Computed values

When C24H16N2 (space group Cm) is calculated with HSE06 hybrid DFT, the calculated minimum direct energy gap is 3.73 eV and the calculated E_g (with SOC) is 3.71 eV.

When Ba3HoPu2O9 (space group P-3m1, No. 164) is calculated with HSE06 hybrid DFT (remark: 4f levels left out), the calculated minimum direct energy gap is 1.61 eV.

When LiMn3Cl8 (space group C2/m, No. 12) is calculated with HSE06 hybrid DFT, the calculated minimum direct energy gap is 0.78 eV.

When BaPaTaS6 (space group P-31c, No. 163) is calculated with HSE06 hybrid DFT, the calculated minimum direct energy gap is 2.51 eV, the calculated E_g (with SOC) is 2.37 eV and the calculated min. direct gap (incl. SOC) is 2.43 eV.

We ran r2SCAN meta-GGA on KPb (space group I41/acd, No. 142) and found that its calculated minimum direct energy gap is 0.91 eV and its calculated E_g (with SOC) is 0.69 eV.

We ran HSE06 hybrid DFT on CeTaO4 (space group I41/a, No. 88) and found that its calculated minimum direct energy gap is 3.90 eV.

We ran HSE06 hybrid DFT on RhPO4 (space group Imma, No. 74) and found that its calculated minimum direct energy gap is 3.17 eV and its calculated E_g (with SOC) is 3.14 eV.

When Rb2(H3PO4)(SeO4) (space group Pc) is calculated with HSE06 hybrid DFT, the calculated minimum direct energy gap is 6.49 eV and the calculated E_g (with SOC) is 6.43 eV.

We ran HSE06 hybrid DFT on K2CaThF8 (space group I-4m2, No. 119) and found that its calculated minimum direct energy gap is 9.09 eV, its calculated E_g (with SOC) is 9.08 eV and its calculated min. direct gap (incl. SOC) is 9.09 eV.

When C11H17NO (space group C2, No. 5) is calculated with HSE06 hybrid DFT, the calculated minimum direct energy gap is 5.06 eV and the calculated E_g (with SOC) is 5.04 eV.

When K4ThO4 (space group C2/m, No. 12) is calculated with HSE06 hybrid DFT, the calculated minimum direct energy gap is 2.74 eV, the calculated E_g (with SOC) is 2.47 eV and the calculated min. direct gap (incl. SOC) is 2.63 eV.

When Yb2ZnOsO6 (space group C2/m, No. 12) is calculated with HSE06 hybrid DFT, the calculated minimum direct energy gap is 0.88 eV.